| formula | space group | case | measured | method | remark | total magnetic moment per atom [μB per atom] |
|---|---|---|---|---|---|---|
| ordered FeIn0.25Al0.75 | Pmmm, No. 47 | - | - | DFT-PBEsol | - | 0.36 |
| CoPtNi2Al2(110) slab | P4mm, No. 99 | 6.0-Å-thick slab | - | SOGGA | - | 0.24 |
| Fe12Pd3Pt | Im-3m | - | - | DFT-PBEsol | - | 2.07 |
| IrCo3Ni2(11-20) slab | P3m1, No. 156 | 3.8-Å-thick slab | - | DFT (LDA) | - | 1.22 |
| KRhF6 | R-3m | - | - | DFT-HSE06 | - | 0.25 |
| CoNi2Cu2Al5 | P4mm | (110) surface, 6.1 Å film | - | DFT-HSE06 | - | 0.14 |
| InCrS3 | Cmc21 | - | - | DFT-r2SCAN | - | 0.60 |
| MnPdNi3 | Cm | - | - | DFT-r2SCAN | - | 1.18 |
| ZrTi2V2N5(110) slab | I4/mmm, No. 139 | 6.4-Å-thick slab | - | DFT-PBEsol | - | 0.12 |
| W4Mn3Cr5Ge2Si2 | Fmm2, No. 42 | - | - | DFT (LDA) | - | 0.22 |
| MnSiGe | Fmm2, No. 42 | - | - | HSE12s | - | 0.88 |
| Cs2LiFeCl6 | Fm-3m, No. 225 | - | - | HSE12s | not the ground state | 0.50 |
| Co3Pt5 | P4/mmm | (110) surface, 7.6 Å film | - | DFT-HSE06 | doubtful: the cells may be in different spin or electronic states, so their differences needn't come from the stated change | 1.10 |
| FeCuO3 | R-3 | (0001) surface, 13.6 Å film | - | LDA+U | not the ground state | 0.60 |
| Co3Pd2Ni3(11-20) slab | R3m, No. 160 | 6.4-Å-thick slab | - | N12 | - | 0.95 |
| Al2Co2Ni2CuAg | Cmmm, No. 65 | - | - | DFT-HSE06 | - | 0.44 |
| L10 CoNi | - | - | Co0.5Ni0.5 (alloy, Fm-3m): saturation moment per atom = 1.14 μB | DFT-PBEsol | - | 1.14 |
| TiRh | - | thin (001)-oriented layer, thickness of about 8 Å, with substitution of the outermost Rh by Au | - | DFT-PBEsol | - | 0.06 |
| Fe10Si(100) slab | C2/m, No. 12 | 14.9-Å-thick slab | - | DFT-HSE06 | - | 2.57 |
| MnFe2PdNi2 | - | thin (110)-oriented layer, with a thickness of about 7 Å | - | mBEEF | - | 2.00 |
| Co3Pt3Ni | R3m | (11-20) surface, 4.0 Å film | - | DFT-PBEsol | - | 1.14 |
| TiNb3Co8Al4 | Pm-3m, No. 221 | - | - | DFT-PBEsol | - | 0.44 |
| CoPt2 | Cmcm | (001) surface, 9.5 Å film | - | DFT (LDA) | - | 0.81 |
| MnPt2Al | - | (110) film, about 12 Å thick, with Ga for the outermost Al | - | DFT-PBEsol | - | 1.06 |